DFT results

Crystal, Space group, Theory, Remark, Total energy minus that of the R3m configuration in which 100% of pairs are unlike [meV per atom]
Bi2SSeTe, "P2/m, No. 10", MACE-MPA-0 (machine-learned potential), doubtful: it includes the strain energy of another functional's geometry, 5.691